Calculated properties

hexacoordinate site on the (100) face of ScF3, reaction Sc(NMe2)2* + F* + Ga(NMe2)3(g) → Sc(NMe2)3* + GaF(NMe2)2(g) at a top Sc atom (originally bonded to 6 F), 1.62 nm² cell by r2SCAN+rVV10 (remark: not checked against measurements; a state may be metastable) => ΔE_uptake of the ligand 1.39 eV
ZnF2 (110), reaction Zn(NMe3)* + NMe3(g) → Zn(NMe3)2* at a top Zn atom (originally bonded to 5 F), 1.65 nm² cell by ωB97M-V//r2SCAN+rVV10 (remark: not checked against measurements; a state may be metastable) => ΔE_uptake of the ligand 0.29 eV
α-AlF3(01-12), six-coordinated site, reaction Al(CF3COO)* + F* + CF3COOH(g) → Al(CF3COO)2* + HF(g) at a top Al atom (originally bonded to 6 F), 1.92 nm² cell by RPBE//r2SCAN+rVV10 (remark: not checked against measurements; a state may be metastable) => ΔE_uptake of the ligand 0.96 eV
MnCl2 (10-14), reaction Mn(PEt3)* + PEt3(g) → Mn(PEt3)2* at a top Mn atom (originally bonded to 5 Cl), 1.58 nm² cell by r2SCAN+rVV10 (remark: not checked against measurements; a state may be metastable) => ΔE_uptake of the ligand -0.46 eV